bare RuAl(110), surface Al atom (bonded to 6 Ru and 3 Al, and to C of the adsorbate; 0.1 Å below the adsorbate-free surface's top heavy atom) beside intact adsorbed phenol, coverage 1.00 per nm²
functional: PBEsol ΔSCF on r2SCAN+rVV10 geometries
remark: its lab check passed, but had no case like this; its calibration, in a metal, may not carry over
core-level Al 2p3/2 binding energy (from the Fermi level, calibrated to one measured line): 72.13 eV

reaction TaCp(CO)4* + H* → Ta(CO)4* + CpH* on N-terminated ε-TaN(10-11)
functional: RPBE//rev-vdW-DF2
remark: only an estimate, as no saddle converged
activation barrier from the separately adsorbed reactants: 0.57 eV

a-InGaZnO4 (low density, 5.24 g/cc), In atom (with a share of the trapped electrons; neighbours O at 2.11, 2.21, 2.27 and 2.59 Å; H at 2.08 Å; nearest metal In at 2.84 Å; 1.55 Å from the defect) at an O vacancy holding one H (charge -1; as H on metal; the missing O was bonded to 2 In and 1 Zn; nearest metals In at 1.5 Å, In at 1.8 Å, Zn at 2.1 Å, Ga at 3.3 Å and Zn at 3.5 Å)
functional: HSE06 on r2SCAN geometries
remark: such values missed their lab check, which had only other elements; a learned potential made the glass; it may ionize in a larger cell; metals trap two of the electrons, and in HSE06 such forms are almost never as stable as charge +1
quadrupole coupling C_Q of ¹¹⁵In: 215 MHz
field-gradient asymmetry η: 0.19

α-cristobalite SiO2(101) with 4.9 single Si-OH groups per nm², reaction O-Y(C5H5)2* + O3 → O-Y(C5H5)(C5H5O3)* (oxidant's insertion; following O-H* + YCp3 → O-Y(C5H5)2* + CpH; the grafted Y is bonded to one O and one OH of the surface), periodic surface cell, 1.63 nm²
functional: transition-state theory on r2SCAN+rVV10
remark: not checked against measurements; one determinant describes ozone poorly
log10 of the rate of crossing the barrier in s⁻¹ (from the gas at 1 Torr, per free site, 300 °C): 4.3
log10 of the rate of crossing the barrier in s⁻¹ (from the gas at 1 Torr, per free site, 400 °C): 3.8
log10 of the rate constant of crossing the barrier in s⁻¹ (from the adsorbed state, 100 °C): 9.7
log10 of the rate constant of crossing the barrier in s⁻¹ (from the adsorbed state, 200 °C): 10.2
log10 of the rate constant of crossing the barrier in s⁻¹ (from the adsorbed state, 300 °C): 10.5
log10 of the rate constant of crossing the barrier in s⁻¹ (from the adsorbed state, 400 °C): 10.7